Calculated properties

monoclinic CGe3Si2 (Cm, no. 8) by GFN1-xTB (tight binding) -> density of states within about 0.4 eV of the Fermi energy 0.119 states/eV per atom
W3CrO12 (Pmmm) by r²SCAN -> density of states within about 0.4 eV of the Fermi energy 0.338 states/eV per atom
tetragonal Fe (I4/mmm, no. 139) by GGA-PBEsol -> density of states within about 0.4 eV of the Fermi energy 1.321 states/eV per atom, maximum local spin moment 1.262 Bohr magnetons; vs lab value: Fe (γ (fcc)): ordered moment 0.7 μB (for Fe, precipitates in fcc copper, 1.5-4.6 K, neutron diffraction)
monoclinic HfSnTe8Zr2 (P2/m, no. 10) by GGA-PBE -> density of states within about 0.4 eV of the Fermi energy 0.416 states/eV per atom
orthorhombic MoReS3Se (Pmm2, no. 25) by SCAN -> density of states within about 0.4 eV of the Fermi energy 0.418 states/eV per atom
orthorhombic I2MoP2W (Pmc21, no. 26), under 4 GPa by r2SCAN+D3(BJ) -> density of states within about 0.4 eV of the Fermi energy 0.535 states/eV per atom
trigonal Pt2SSe7Zr2 (P3m1, no. 156), using the Ti2Pt2SSe7 cell parameters by optB86b-vdW -> density of states within about 0.4 eV of the Fermi energy 0.215 states/eV per atom
monoclinic HfO4W (P21/c, no. 14), uniaxial [010] strain of +0.5% by LDA -> density of states within about 0.4 eV of the Fermi energy 0.554 states/eV per atom, energy difference ΔE with respect to the unstrained lattice 0.074 meV/atom, longitudinal stress in uniaxial tension (+) or compression (−) 0.532 GPa
monoclinic Hf2Ni2Si3Ta (Cm, no. 8), biaxially strained by -2.4% in the (001) plane by TPSS -> density of states within about 0.4 eV of the Fermi energy 0.419 states/eV per atom
monoclinic Hf2NbO8W (Cm, no. 8) by r²SCAN (remark: doubtful) -> density of states within about 0.4 eV of the Fermi energy 0.193 states/eV per atom
trigonal MoTaTe4 (P-3m1, no. 164) by rev-vdW-DF2 -> density of states within about 0.4 eV of the Fermi energy 0.436 states/eV per atom
monoclinic Hf4SSe5Te2 (Pm, no. 6), using the Mo4SSe5Te2 cell parameters by LDA -> density of states within about 0.4 eV of the Fermi energy 0.604 states/eV per atom
orthorhombic CoMnNi2 (Pmmm, no. 47), biaxially strained by +1.5% in the (010) plane by GGA-PBEsol -> density of states within about 0.4 eV of the Fermi energy 1.269 states/eV per atom, maximum local spin moment 2.926 Bohr magnetons, energy difference ΔE with respect to the unstrained lattice 3.497 meV/atom, average in-plane stress (σ_xx + σ_yy)/2 (tensile > 0) 3.484 GPa
orthorhombic Co3Pd (Imm2, no. 44), magnetic ordering: ferromagnetic by LDA -> density of states within about 0.4 eV of the Fermi energy 0.999 states/eV per atom, electron spin polarization in an energy window around E_F -61.84 %, maximum local spin moment 1.731 Bohr magnetons
TiVO4 (Pnc2), -1.2% biaxial strain in the (100) plane by GGA-PBE -> density of states within about 0.4 eV of the Fermi energy 0.406 states/eV per atom, electron spin polarization in an energy window around E_F 97.42 %, maximum local spin moment 1.084 Bohr magnetons
monoclinic FeNi2Ti2Zr (P21/m, no. 11), biaxially strained by +2% in the (001) plane by GGA-PBEsol -> density of states within about 0.4 eV of the Fermi energy 0.800 states/eV per atom, energy difference ΔE with respect to the unstrained lattice 7.266 meV/atom, average in-plane stress (σ_xx + σ_yy)/2 (tensile > 0) 4.165 GPa
monoclinic Re4S3Se4Te (Cm, no. 8) by LDA -> density of states within about 0.4 eV of the Fermi energy 0.324 states/eV per atom
monoclinic CNb6P5 (P2/m, no. 10), under 9 GPa by TPSS -> density of states within about 0.4 eV of the Fermi energy 0.541 states/eV per atom
tetragonal B2Mo5Si (I4/mcm, no. 140), under 20 GPa by WC -> density of states within about 0.4 eV of the Fermi energy 0.568 states/eV per atom
B2 AuMn, biaxially strained by -3% in the (111) plane by GGA-PBEsol -> density of states within about 0.4 eV of the Fermi energy 0.584 states/eV per atom, maximum local spin moment 3.746 Bohr magnetons; vs lab value: unstrained AuMn (phase not stated): ordered moment 4.6 μB (for Mn, neutron diffraction)
tetragonal Nb5Si3 (I4/mcm, no. 140) by WC -> density of states within about 0.4 eV of the Fermi energy 0.421 states/eV per atom
Sb8Se3Te (P3m1) by GGA-PBE (remark: doubtful) -> density of states within about 0.4 eV of the Fermi energy 0.444 states/eV per atom
orthorhombic AgAl4Au (Cccm, no. 66), using the AuCuAl4 cell parameters by GGA-PBEsol -> density of states within about 0.4 eV of the Fermi energy 0.326 states/eV per atom
cubic CrS2 (Fd-3m, no. 227), biaxially strained by +1.5% in the (001) plane by GGA-PBEsol -> density of states within about 0.4 eV of the Fermi energy 0.680 states/eV per atom, electron spin polarization in an energy window around E_F 77.74 %, maximum local spin moment 2.245 Bohr magnetons, energy difference ΔE with respect to the unstrained lattice 1.781 meV/atom, average in-plane stress (σ_xx + σ_yy)/2 (tensile > 0) 1.135 GPa